Calculations on BaSrCa4P2Bi2 (I4mm) with DFT (PBEsol) yield an electron effective mass m* of 0.15 mₑ.
With BLYP, we obtain for 4H-carborundum ([1-100], [11-20] shear strain component = +1.5%) an electron effective mass m* of 0.39 mₑ. In experiments on unstrained SiC (4H, P63mc), the electron mass is 0.4 m_e (per valley with 3 valleys, used for Richardson constant on (0001)).